Calculated properties

Crystal, Space group, Method, ΔEf [eV per atom]
BeHg2O3, Imm2, DFT-r2SCAN, -1.04
CuPt3Cd8, "Pm-3m, cubic", PET-OMAD-S (machine-learned potential), -0.10